Simulation summary

When an O atom (bonded to 2 Ga and 1 Zn; 3.57 Å from the defect) at an O vacancy holding two H (charge 0; as two H on metals; the missing O was bonded to 2 Ga and 2 Zn; nearest metals Zn at 1.7 Å, Ga at 2.0 Å, Ga at 2.2 Å, Zn at 2.4 Å and Zn at 3.5 Å) in gallium zinc oxide (amorphous, 2 Ga per 1 Zn) is calculated with HSE06 on r²SCAN geometries (remark: such values missed their lab check; a learned potential made the glass), the ¹⁷O C_Q is 5.28 MHz.
When an O atom (bonded to 2 In and 2 Zn; 3.68 Å from the defect) at interstitial H (charge +1; as a hydroxyl; nearest metals Zn at 2.5 Å, Zn at 2.5 Å, Zn at 2.7 Å, Zn at 2.7 Å and In at 2.8 Å) in indium zinc oxide (amorphous, 1 In per 2 Zn) is calculated with r2SCAN meta-GGA (remark: such values missed their lab check; a learned potential made the glass), the ¹⁷O C_Q is 2.60 MHz and the asymmetry parameter η of the electric field gradient tensor is 0.51.
When an O atom (bonded to 1 Ga and 3 Zn; 2.94 Å from the defect) at interstitial H (charge -1; as a hydroxyl; nearest metals Zn at 2.5 Å, Zn at 2.6 Å, Zn at 2.7 Å, Zn at 2.8 Å and Zn at 2.9 Å) in gallium zinc oxide (amorphous, 1 Ga per 5 Zn) is calculated with r2SCAN meta-GGA (remark: such values missed their lab check; a learned potential made the glass; metals trap two of the electrons, and in HSE06 such forms are almost never as stable as charge +1; includes a lasting rearrangement of the glass), the ¹⁷O C_Q is -3.14 MHz and the asymmetry parameter η of the electric field gradient tensor is 0.24.
We ran r2SCAN meta-GGA on an O atom (bonded to 4 Ga; 3.70 Å from the defect) at an O vacancy (charge +2; the missing O was bonded to 3 Ga; nearest metals Ga at 1.9 Å, Ga at 2.4 Å, Ga at 2.7 Å, Ga at 3.0 Å and Ga at 3.2 Å) in amorphous Ga2O3 (remark: such values missed their lab check; a learned potential made the glass) and found that its ¹⁷O C_Q is -2.59 MHz and its asymmetry parameter η of the electric field gradient tensor is 0.65.
We ran HSE06 on r²SCAN geometries on an O atom (neighbours Zn at 1.94 Å (which has 4 O), Zn at 1.95 Å (4 O), In at 2.15 Å (4 O), In at 2.46 Å (6 O); 2.62 Å from the defect) at an O vacancy holding one H (charge -1; as H on metal; the missing O was bonded to 1 In, 1 Ga and 1 Zn; nearest metals Zn at 1.9 Å, Ga at 1.9 Å, In at 2.2 Å, Ga at 3.2 Å and In at 3.7 Å) in amorphous oxide with a metal composition of In:Ga:Zn = 3:2:1 (remark: such values missed their lab check; a learned potential made the glass; metals trap two of the electrons, and in HSE06 such forms are almost never as stable as charge +1) and found that its ¹⁷O C_Q is 3.28 MHz and its asymmetry parameter η of the electric field gradient tensor is 0.23.
We ran r2SCAN meta-GGA on an O atom (bonded to 2 In and 2 Ga; to 1 In and 2 Ga without the defect; 3.05 Å from the defect) at an O vacancy with one H 3.0 Å away (charge -1; as H on metal; the missing O was bonded to 2 Ga and 1 Zn; the metals nearest to the vacant site are Zn at 1.8 Å, In at 2.0 Å, In at 2.5 Å, Ga at 3.3 Å and Ga at 3.5 Å) in amorphous In-Ga-Zn oxide (In:Ga:Zn = 2:3:1) (remark: such values missed their lab check; a learned potential made the glass; metals trap two of the electrons, and in HSE06 such forms are almost never as stable as charge +1; includes a lasting rearrangement of the glass) and found that its ¹⁷O C_Q is -2.50 MHz and its asymmetry parameter η of the electric field gradient tensor is 0.77.
When an O atom (bonded to 1 In and 2 Ga; 2.80 Å from the defect) at an O vacancy (charge +2; the missing O was bonded to 1 In and 2 Ga; nearest metals Ga at 1.8 Å, In at 2.1 Å, Ga at 2.6 Å, Ga at 3.2 Å and In at 3.3 Å) in indium gallium oxide (amorphous, 1 In per 2 Ga) is calculated with r2SCAN meta-GGA (remark: such values missed their lab check; a learned potential made the glass; includes a lasting rearrangement of the glass), the ¹⁷O C_Q is 5.44 MHz and the asymmetry parameter η of the electric field gradient tensor is 0.60.
We ran LAK on r²SCAN geometries on an O atom (bonded to 1 In and 2 Ga; 3.22 Å from the defect) at interstitial H (charge +1; as a hydroxyl; nearest metals Ga at 2.4 Å, Zn at 2.5 Å, In at 2.6 Å, In at 2.8 Å and Zn at 3.4 Å) in amorphous oxide with a metal composition of In:Ga:Zn = 1:4:1 (remark: such values missed their lab check; a learned potential made the glass) and found that its ¹⁷O C_Q is 6.10 MHz.
We ran LAK on r²SCAN geometries on an O atom (bonded to 3 In; 3.13 Å from the defect) at interstitial H (charge +1; as a hydroxyl; nearest metals Ga at 2.3 Å, Ga at 2.4 Å, Ga at 2.7 Å, Ga at 2.8 Å and In at 2.9 Å) in indium gallium oxide (amorphous, 1 In per 1 Ga) (remark: such values missed their lab check; a learned potential made the glass) and found that its ¹⁷O C_Q is 5.60 MHz.
When an O atom (bonded to 4 Zn; 3.03 Å from the defect) at an O vacancy with one H 3.5 Å away (charge -1; as H on metal; the missing O was bonded to 1 In and 3 Zn; the metals nearest to the vacant site are In at 1.6 Å, Zn at 1.9 Å, Zn at 2.6 Å, Zn at 2.6 Å and Zn at 3.0 Å) in indium zinc oxide (amorphous, 1 In per 5 Zn) is calculated with HSE06 on r²SCAN geometries (remark: such values missed their lab check; a learned potential made the glass; metals trap two of the electrons, and in HSE06 such forms are almost never as stable as charge +1; includes a lasting rearrangement of the glass), the ¹⁷O C_Q is -2.61 MHz.
We ran HSE06 on r²SCAN geometries on an O atom (bonded to 1 In, 1 Ga and 2 Zn at 1.94 to 2.14 Å) in amorphous oxide with a metal composition of In:Ga:Zn = 2:1:3 (pristine, quenched model 6) (remark: such values missed their lab check; a learned potential made the glass; the sign means little, as η is near 1) and found that its ¹⁷O C_Q is 4.13 MHz.
When an O atom (bonded to 2 In and 2 Ga; 3.28 Å from the defect) at interstitial H (charge +1; as a hydroxyl; nearest metals In at 2.6 Å, In at 2.6 Å, In at 2.8 Å, Ga at 2.8 Å and Ga at 3.0 Å) in indium gallium oxide (amorphous, 2 In per 1 Ga) is calculated with r2SCAN meta-GGA (remark: such values missed their lab check; a learned potential made the glass), the ¹⁷O C_Q is 1.58 MHz and the asymmetry parameter η of the electric field gradient tensor is 0.06.
When an O atom (bonded to 1 In and 3 Zn; 2.87 Å from the defect) at an O vacancy holding two H (charge 0; as two H on metals; the missing O was bonded to 2 In and 1 Zn; nearest metals Zn at 1.9 Å, In at 2.2 Å, In at 2.4 Å, Zn at 3.2 Å and In at 3.4 Å) in amorphous In-Zn oxide (In:Zn = 5:1) is calculated with LAK on r²SCAN geometries (remark: such values missed their lab check; a learned potential made the glass; the structure isn't a minimum in HSE06; the sign means little, as η is near 1), the ¹⁷O C_Q is 2.41 MHz.
When an O atom (bonded to 2 Ga and 1 Zn; 2.49 Å from the defect) at interstitial H (charge -1; as a hydroxyl; nearest metals Ga at 2.3 Å, Zn at 2.4 Å, Ga at 2.6 Å, Ga at 3.1 Å and Zn at 3.2 Å) in amorphous Ga-Zn oxide (Ga:Zn = 5:1) is calculated with HSE06 on r²SCAN geometries (remark: such values missed their lab check; a learned potential made the glass; metals trap two of the electrons), the ¹⁷O C_Q is -2.39 MHz.
We ran LAK on r²SCAN geometries on an O atom (bonded to 4 In; 2.76 Å from the defect) at two interstitial H from a split H2 (charge 0; as one H on metal and a hydroxyl; the metals nearest to either H are In at 1.8 Å, In at 2.6 Å, In at 2.6 Å, In at 2.6 Å and In at 2.7 Å) in amorphous oxide with a metal composition of In:Ga:Zn = 4:1:1 (remark: such values missed their lab check; a learned potential made the glass; the sign means little, as η is near 1) and found that its ¹⁷O C_Q is -3.41 MHz.
When an O atom (bonded to 1 In and 2 Ga; 3.75 Å from the defect) at an O vacancy (charge 0; the missing O was bonded to 1 In and 2 Ga; nearest metals Ga at 1.3 Å, Ga at 1.8 Å, In at 2.4 Å, Ga at 3.3 Å and Ga at 3.6 Å) in indium gallium oxide (amorphous, 1 In per 5 Ga) is calculated with r2SCAN meta-GGA (remark: such values missed their lab check; a learned potential made the glass), the ¹⁷O C_Q is 4.45 MHz and the asymmetry parameter η of the electric field gradient tensor is 0.79.
When an O atom (bonded to 2 In and 3 Zn; 3.71 Å from the defect) at an O vacancy (charge +2; the missing O was bonded to 1 In and 3 Zn; nearest metals Zn at 2.2 Å, Zn at 2.4 Å, Zn at 2.4 Å, In at 2.6 Å and Zn at 3.1 Å) in indium zinc oxide (amorphous, 1 In per 3 Zn) is calculated with LAK on r²SCAN geometries (remark: such values missed their lab check; a learned potential made the glass), the ¹⁷O C_Q is -1.31 MHz.
We ran r2SCAN meta-GGA on an O atom (bonded to 1 In, 2 Ga and 1 Zn; 2.92 Å from the defect) at an O vacancy holding one H (charge +1; as H on metal; the missing O was bonded to 1 In, 1 Ga and 1 Zn; nearest metals Ga at 1.7 Å, In at 2.3 Å, Zn at 2.4 Å, In at 3.3 Å and Zn at 3.3 Å) in amorphous oxide with a metal composition of In:Ga:Zn = 2:1:2 (remark: such values missed their lab check; a learned potential made the glass) and found that its ¹⁷O C_Q is 1.32 MHz and its asymmetry parameter η of the electric field gradient tensor is 0.65.
We ran HSE06 on r²SCAN geometries on an O atom (bonded to 1 In and 2 Ga; 3.55 Å from the defect) at an O vacancy with one H 2.7 Å away (charge -1; as H on metal; the missing O was bonded to 1 In and 2 Zn; the metals nearest to the vacant site are Zn at 1.2 Å, Zn at 1.8 Å, In at 2.3 Å, Ga at 2.9 Å and Ga at 2.9 Å) in amorphous InGaZnO₄ (remark: such values missed their lab check; a learned potential made the glass; metals trap two of the electrons, and in HSE06 such forms are almost never as stable as charge +1) and found that its ¹⁷O C_Q is 5.70 MHz.
When an O atom (bonded to 1 Ga and 2 Zn; 3.78 Å from the defect) at interstitial H (charge +1; as a hydroxyl; nearest metals Zn at 2.2 Å, Zn at 2.5 Å, Ga at 2.7 Å, Zn at 2.7 Å and Ga at 2.8 Å) in amorphous Ga-Zn oxide (Ga:Zn = 1:1) is calculated with HSE06 on r²SCAN geometries (remark: such values missed their lab check; a learned potential made the glass; includes a lasting rearrangement of the glass; the sign means little, as η is near 1), the ¹⁷O C_Q is -4.96 MHz.
We ran HSE06 on r²SCAN geometries on an O atom (bonded to 1 Ga and 2 Zn; 2.89 Å from the defect) at an O vacancy (charge +2; the missing O was bonded to 2 Ga and 1 Zn; nearest metals Zn at 2.6 Å, Ga at 2.9 Å, Ga at 3.0 Å, Zn at 3.1 Å and Zn at 3.2 Å) in amorphous oxide with a metal composition of In:Ga:Zn = 1:1:2 (remark: such values missed their lab check; a learned potential made the glass; includes a lasting rearrangement of the glass; the sign means little, as η is near 1) and found that its ¹⁷O C_Q is 5.46 MHz.
When an O atom (neighbours Ga at 1.88 Å (which has 6 O), In at 2.20 Å (5 O), In at 2.25 Å (6 O), In at 2.26 Å (6 O); 2.52 Å from the defect) at interstitial H (charge -1; as H on metal; nearest metals In at 1.8 Å, In at 1.9 Å, In at 3.0 Å, In at 3.1 Å and In at 3.1 Å) in indium gallium oxide (amorphous, 3 In per 1 Ga) is calculated with HSE06 on r²SCAN geometries (remark: such values missed their lab check; a learned potential made the glass; usually not the lowest form at this charge), the ¹⁷O C_Q is -3.13 MHz and the asymmetry parameter η of the electric field gradient tensor is 0.67.
When an O atom (bonded to 1 Ga and 3 Zn; 3.28 Å from the defect) at interstitial H (charge +1; as a hydroxyl; nearest metals Zn at 2.4 Å, Zn at 2.4 Å, Zn at 2.5 Å, In at 2.8 Å and Ga at 2.8 Å) in amorphous In-Ga-Zn oxide (In:Ga:Zn = 1:3:6) is calculated with HSE06 on r²SCAN geometries (remark: such values missed their lab check; a learned potential made the glass; includes a lasting rearrangement of the glass), the ¹⁷O C_Q is 2.91 MHz.
We ran r2SCAN meta-GGA on an O atom (bonded to 3 Ga; 2.83 Å from the defect) at interstitial H (charge -1; as H on metal; nearest metals Zn at 1.7 Å, Ga at 1.7 Å, Zn at 2.7 Å, Zn at 3.0 Å and Zn at 3.1 Å) in amorphous Ga-Zn oxide (Ga:Zn = 1:2) (remark: such values missed their lab check; a learned potential made the glass; usually not the lowest form at this charge) and found that its ¹⁷O C_Q is 4.39 MHz and its asymmetry parameter η of the electric field gradient tensor is 0.59.
When an O atom (bonded to 2 In and 1 Ga; 3.96 Å from the defect) at interstitial H (charge +1; as a hydroxyl; nearest metals Zn at 2.3 Å, Zn at 2.5 Å, Zn at 2.8 Å, Ga at 3.1 Å and Zn at 3.1 Å) in amorphous In-Ga-Zn oxide (In:Ga:Zn = 3:1:2) is calculated with LAK on r²SCAN geometries (remark: such values missed their lab check; a learned potential made the glass), the ¹⁷O C_Q is 4.43 MHz.
We ran HSE06 on r²SCAN geometries on an O atom (bonded to 3 In and 1 Zn at 1.92 to 2.29 Å) in indium zinc oxide (amorphous, 2 In per 1 Zn) (pristine, quenched model 4) (remark: such values missed their lab check; a learned potential made the glass) and found that its ¹⁷O C_Q is 3.47 MHz.